Computed values

LaY2CuO6 (Pm); MS-PBEl (remark: doubtful: the cell and its end members may not have kept one structure); E_mix (ref. La3CuO6 and Y3CuO6, both P2/m) 24.50 meV per atom